| Crystal | Space group | Theory | ΔEf [eV/atom] |
|---|---|---|---|
| MoVW2Se8 | P2 | r2SCAN+rVV10 | -0.57 |